Calculated properties

| formula | space group | system | method | remark | result |
|---|---|---|---|---|---|
| pristine Ru(0001) | - | butanethiol adsorbed, surface cell area 1.01 nm² | transition-state theory on rev-vdW-DF2//r²SCAN+rVV10 | this method missed its lab check on desorption | molecular desorption activation energy from the local Arrhenius slope at 250 °C 1.71 eV; log10 k<sub>des</sub> (k<sub>des</sub> in s⁻¹) for desorption of the intact molecule at 150 °C -2.1; log10 k<sub>des</sub> (k<sub>des</sub> in s⁻¹) for desorption of the intact molecule at 250 °C 1.8; log10 k<sub>des</sub> (k<sub>des</sub> in s⁻¹) for desorption of the intact molecule at 350 °C 4.5; log10 k<sub>des</sub> (k<sub>des</sub> in s⁻¹) for desorption of the intact molecule at 450 °C 6.3 |
| amorphous InGaZnO4 | - | O atom (bonded to 1 In, 1 Ga and 1 Zn; to 2 In and 1 Ga without the defect; 3.28 Å from the defect) at an O vacancy holding one H (charge -1; as H on metal; the missing O was bonded to 1 In and 3 Zn; nearest metals Zn at 1.7 Å, Zn at 1.9 Å, Zn at 2.6 Å, In at 3.1 Å and Ga at 3.3 Å) | r²SCAN | not checked against measurements; a learned potential made the glass; metals trap two of the electrons, and in HSE06 such forms are almost never as stable as charge +1; without the cell's charged background, about 0.2 eV higher per unit of positive charge; with the core hole its sign may differ | O 1s XPS binding energy shift (initial-state approximation) referenced to the mean of all O sites in the defect-free film -0.52 eV; O 1s binding energy shift in the initial-state approximation, relative to the same atom without the defect -0.55 eV |
| NH<sub>2</sub>/NH-terminated β-Si<sub>3</sub>N<sub>4</sub>(0001) (6.0 NH<sub>2</sub> nm⁻², 6.0 NH nm⁻²) | - | reaction N-H* + SiH3(NSi2H6) → N-SiH3* + disilazane (first ligand exchange), 1.50 nm² supercell | r²SCAN+rVV10 | - | Bader charge on the reacting H atom in the transition state 0.49 e; Bader charge on the reacting Si atom in the transition state 2.88 e |
| a-Al<sub>2</sub>O<sub>3</sub> with an OH site density of 7.2 sites/nm² | - | reaction O-[C5H15N2Si]* + MoO2Cl2 → O-MoOCl2(O[C5H15N2Si])* at a full inhibitor layer of tris(dimethylamino)(methyl)silane (bound by SiMe(NMe2)3 + H* → SiC5H15N2* + C2H7N; 1.8 per nm²), surface cell area 1.11 nm² | HSE06-D3(BJ)//r²SCAN+rVV10 | not checked against measurements; one patch of a glass that a learned potential made; other bonds change too; the slab has a lower form | transition-state energy relative to the separated reactants 0.16 eV; transition-state energy relative to the adsorbed state 1.43 eV; reaction energy before product desorption, relative to the separated reactants -0.78 eV |
| loss of one H atom from adsorbed SiHF<sub>2</sub> to the W(110) surface, leaving SiF<sub>2</sub>* and H* | - | - | harmonic transition-state theory on RPBE//rev-vdW-DF2 | - | log10(k<sub>f</sub>/s⁻¹) at 200 °C 12.3; log10(k<sub>f</sub>/s⁻¹) at 300 °C 12.4; log10(k<sub>f</sub>/s⁻¹) at 400 °C 12.6; log₁₀(k_−1/s⁻¹), reverse step, per site with θ = 1 for each reacting adsorbate, T = 300 °C 10.8 |
| a free-standing (110) film of 5 cation layers cut from cubic (Fm-3m) HfO2 | - | bare, held to its symmetry | r²SCAN on r²SCAN+rVV10 geometries | not checked against measurements | ΔE<sub>bulk</sub> of the parent phase relative to the m-phase (P21/c) 233.2 meV per cation |
| clean NiAl(110) | - | C atom (in CO; bonded to O, and to Ni of the surface) of reacted Ni(CO)4 (split into C3NiO3 (on Al and Ni) and CO (on Ni)), surface coverage 1.08 nm⁻² | r²SCAN+rVV10 | other products may be lower | length of the C–O bond 1.15 Å; d(C–Ni_surf) 1.75 Å; vertical position with respect to the top non-H surface atom prior to adsorption 1.8 Å |
| α-quartz SiO2(0001) with 9.7 geminal silanols per nm² | - | etch step (*O)2SiF2 + SF4(g) → (*O)SiF3 + *OSF3 (SF4 breaking the Si-O back bond), 1.44 nm² cell | r²SCAN+rVV10 | - | length of the newly formed Si–F bond in the product 1.57 Å; length of the newly formed O–S bond in the product 1.80 Å |
| elemental silicon | - | lattice vacancy, total magnetic moment 0 μB for q = +2 and 1 μB for q = +1 | DD-r²SCAN | may be wrong, to judge by measurements | double donor level (2+/+) above E<sub>v</sub> 0.03 eV; double donor level (2+/+) below E<sub>c</sub> 1.12 eV |
| reaction Hf(OH)<sub>2</sub>(g) + e⁻ → Hf(OH)⁺(g) + OH(g) + 2e⁻ | - | - | ωB97M-V//ωB97X-D3(BJ) | not checked against measurements; spin-contaminated | 0 K thermochemical limit for the reaction 12.03 eV |
| bond scission in a free B(NH<sub>2</sub>)<sub>3</sub> molecule to form B(NH<sub>2</sub>)<sub>2</sub> and NH<sub>2</sub> | - | - | r²SCAN-D4//ωB97X-D3(BJ) | not checked against measurements | bond cleavage energy at 0 K 5.01 eV |
| t-phase Hf<sub>0.5</sub>Zr<sub>0.5</sub>O<sub>2</sub> (P42/nmc) with 6.25% Mg (cation-site basis) and 3.12% compensating O vacancies (O-site basis) | - | lattice-matched to the polar phase's (111) plane under 0% biaxial strain, own minimum-energy orientation, cation disorder from a single Hf<sub>15</sub>Zr<sub>15</sub>Mg<sub>2</sub>O<sub>62</sub> SQS | r²SCAN | not checked against measurements; the tetragonal cell is distorted, and is tetragonal only on average | computed electronic band gap (counting any defect levels) 4.63 eV |
| CH<sub>3</sub>C(C)CH<sub>3</sub> on Mo(110) | - | - | RPBE//rev-vdW-DF2 | the same calculation in rev-vdW-DF2 missed its lab check | E<sub>form</sub> using CH<sub>4</sub> gas and H<sub>2</sub> gas as references 3.58 eV |
| NHNH on N/Ti-terminated TiN(100) | - | - | r²SCAN+rVV10//rev-vdW-DF2 | the same calculation in rev-vdW-DF2 missed its lab check | adsorption energy E<sub>ads</sub> (negative = bound) -2.30 eV; E<sub>form</sub> using NH<sub>3</sub> gas and H<sub>2</sub> gas as references 1.28 eV |
| a-InGaZnO (In:Ga:Zn = 1:3:2) | - | O atom (bonded to 1 In and 2 Ga at 1.82 to 2.14 Å) (the lower in coupling of 2 such), non-defective cell, melt-quench realization 4 | LAK on r²SCAN geometries | such values missed their lab check; a learned potential made the glass; the sign means little, as η is near 1 | C_Q(¹⁷O) -3.71 MHz |
| hcp Cd | P63/mmc | r2SCAN structure | r²SCAN + Boltzmann transport with a constant relaxation time | this method missed its lab check on Hall coefficients for a constant mean free path; the mean Hall coefficient's sign depends on the scattering that is assumed | ordinary Hall effect (OHE) coefficient in a weak a-axis magnetic field at 295 K (negative for electrons) -0.933 ×10⁻¹⁰ m³/C; low-field ordinary Hall coefficient R<sub>H</sub> at 295 K for B ∥ c 1.26 ×10⁻¹⁰ m³/C; ordinary R<sub>H</sub> at 295 K (low-field limit, directional average, negative if electron-like) -0.202 ×10⁻¹⁰ m³/C |
| 4H-carborundum | P6<sub>3</sub>mc | Mn in an interstitial position | DD-RSH-CAM | a lower state may be missing; less sure for a partly filled d or f shell; this method missed its lab check | transition level (2+/0) above E<sub>v</sub> 2.44 eV; transition level (2+/0) below E<sub>c</sub> 0.90 eV |
| surface reaction Rh(CH<sub>2</sub>CHCH<sub>2</sub>)<sub>3</sub>(ads) + O(ads) → Rh(CH<sub>2</sub>CHCH<sub>2</sub>)<sub>2</sub>(CH<sub>2</sub>CHCH)(ads) + OH(ads) on Rh(211) | - | - | rev-vdW-DF2 | this method missed its lab check | energy barrier measured from the isolated adsorbed reactants 1.25 eV |
| N-vacancy defect near the interface of an amorphous Al<sub>2</sub>O<sub>3</sub> film on amorphous Si<sub>3</sub>N<sub>4</sub> | - | 0.3 Å into the amorphous Si3N4 from interface 1, total charge +2, reaction: H in the N vacancy → the vacancy + H on a nearby anion | HSE06 | one path at one site in one model; not checked against measurements | E<sub>a</sub> (forward) 1.19 eV; barrier height for the reverse reaction 2.84 eV; reaction energy ΔE<sub>r</sub> (E<sub>FS</sub> − E<sub>IS</sub>) -1.66 eV |
| Ta<sub>2</sub>O<sub>5</sub> glass | - | one H2O molecule, energetically preferred site in one glass model, centered 2.45 Å from the nearest atom of the unperturbed network, closest approach H–O at 1.88 Å | r²SCAN+rVV10 | not checked against measurements; a learned potential made the glass; for the intact gas, which may also react with the glass | gas insertion energy E<sub>ins</sub> (w.r.t. the free gas, negative for binding) -0.97 eV; zero-point energy correction to the solution energy 0.11 eV |
| freestanding (010)-oriented nonpolar Pbcn ZrO<sub>2</sub> thin film with a thickness of 4 cation layers | - | pristine surface, indexed using lattice parameters 5.0, 5.6 and 5.2 Å | r²SCAN+rVV10 | not checked against measurements | ΔE<sub>bulk</sub> of the parent phase relative to the m-phase (P21/c) 142.5 meV per cation |
| Ir(111) surface carrying 7.9 adsorbed nitrogen atoms per nm², with no termination before adsorption | - | 0.76 nm² supercell | r²SCAN+rVV10 | - | mean Bader charge (added N bonded to 3 Ir, in an hcp hollow) -0.71 e; mean N-Ir bond length (added N bonded to 3 Ir, in an hcp hollow) 1.958 Å |
| Rh(C<sub>2</sub>H<sub>5</sub>)F* → Rh(C<sub>2</sub>H<sub>5</sub>)* + F* on Al/Rh-terminated RhAl(110) | - | - | RPBE//rev-vdW-DF2 | this method puts whole depositions too far uphill | reaction energy with each species adsorbed separately -0.41 eV |
| gas-phase dissociative ionization e⁻ + SiCl2(NHMe2) → SiCl(NHMe2)⁺ + Cl + 2 e⁻ | - | - | ωB97M-V//ωB97X-D3(BJ) | not checked against measurements | 0 K thermochemical limit for the reaction 10.33 eV |